Compound & Case & Theory & Remark & Result \\
\hline
bare Cu(111) & reaction RuO4 → RuO3* + O* at a full inhibitor layer of isopropanol (bound by iPrOH → C3H7O* + ½ H2; 3.4 per nm²), less one molecule per cell,, 1.48 nm² cell & r2SCAN+rVV10 & not checked against measurements & TS energy relative to separated reactants -3.08 eV; activation barrier from the adsorbed state 0.67 eV; transition-state energy difference between the inhibited and uninhibited surfaces (inhibited − uninhibited, each at its best site) -0.27 eV; reaction energy from the separated reactants to the adsorbed products -3.38 eV \\
amorphous Si3N4 with 4.3×10¹⁴ cm⁻² NH2 and 4.3×10¹⁴ cm⁻² NH & reaction N-H* + Ru(EtCp)2 → N-Ru(EtCp)* + EtCpH (Ru(EtCp)2 = bis(ethylcyclopentadienyl)ruthenium) at a full inhibitor layer of (3-aminopropyl)triethoxysilane (bound by APTES → SiC9H22NO3* + H*; 1.7 per nm²), cell footprint 1.16 nm² & r2SCAN+rVV10 & an unconfirmed saddle; one patch of a glass that a learned potential made; the reference layer relaxed to a lower form; the slab has a lower form & partial charge of the reacting N atom at the transition state from Bader analysis -1.59 e; partial charge of the reacting H atom at the transition state from Bader analysis 0.30 e; partial charge of the reacting Ru atom at the transition state from Bader analysis 0.76 e; partial charge of the reacting C atom at the transition state from Bader analysis -0.16 e \\
amorphous SiO2 film surface with an areal OH density of 4.1/nm² & reaction O-H* + HfCl4 → O-HfCl3* + HCl at a full inhibitor layer of (tert-butyl)(dimethylamino)dimethylsilane (bound by SiMe2(tBu)(NMe2) + H* → SiC6H15* + C2H7N; 2.1 per nm²), less one molecule per cell,, lateral cell area 1.45 nm², under 10 Pa of gas & transition-state theory on HSE06-D3(BJ)//r2SCAN+rVV10 & not checked against measurements; one patch of a glass that a learned potential made; the slab has a lower form; with estimated vibrations & common logarithm of the net per-site reaction rate in s⁻¹ at 150 °C, competition from other reactions ignored 4.2; common logarithm of the net per-site reaction rate in s⁻¹ at 250 °C, competition from other reactions ignored 4.1; common logarithm of the net per-site reaction rate in s⁻¹ at 350 °C, competition from other reactions ignored 4.0 \\
bare TiN(100) & reaction RuCpEt(CO)2 → Ru(C5H5)(CO)2* + Et* (RuCpEt(CO)2 = dicarbonyl(cyclopentadienyl)(ethyl)ruthenium) at a full inhibitor layer of aniline (bound by aniline → C6H6N* + ½ H2; 4.5 per nm²), 1.78 nm² cell, gas at 10 Pa & transition-state theory on r2SCAN+rVV10 & not checked against measurements; from a constrained structure, not a true saddle; the inhibitors move aside, over an unknown barrier; with estimated vibrations & log₁₀ of the Arrhenius prefactor for the surface reaction starting from the adsorbed state, in s⁻¹, at 250 °C 13.7; base-10 logarithm of the unimolecular rate constant from the adsorbed state in s⁻¹ at 250 °C -27.8 \\